hydroxylated monoclinic HfO2(-111), with 2.3 terminal OH and 2.3 bridging OH per nm², surface Hf atom (bonded to 6 O, and to F of the adsorbate; 1.6 Å below the adsorbate-free surface's top heavy atom; one of 2 alike) beside intact adsorbed TaF5, coverage 0.76 per nm² by PBEsol ΔSCF on r2SCAN+rVV10 geometries (remark: its lab check passed, but had no case like this; partly dissociated, with a bond stretched by over 18%; a bond of the surface opens; less sure for a transition metal in a compound) -> Hf 4f7/2 chemical shift referenced to the substrate's own Hf 4f7/2 line 0.37 eV